First-principles data

Within RPBE//rev-vdW-DF2, CH3NH2 adsorbed on the Al/Ir-terminated IrAl(110) surface (remark: the same calculation in rev-vdW-DF2 missed its lab check) is found to have an adsorption energy ΔE_ads (exothermic negative) of -0.51 eV and a formation energy referenced to gas-phase CH4, NH3 and H2 of 0.65 eV.
A surface Ru atom (bonded to 9 Ru, and to O and C of the adsorbate; level with the adsorbate-free surface's top heavy atom; one of 2 alike) beside intact adsorbed CoCp(CO)2 on pristine ruthenium (0001) substrate (0.99 nm⁻² coverage) was studied in RPBE ΔSCF on r2SCAN+rVV10 geometries (remark: its lab check passed, but had no case like this; at best metastable, as a reacted form is lower), where its binding energy Eb of the ruthenium 3d5/2 level with respect to the Fermi energy after calibration to one experimental line equals 279.91 eV and its Ru 3d5/2 binding energy shift relative to the substrate peak equals -0.09 eV.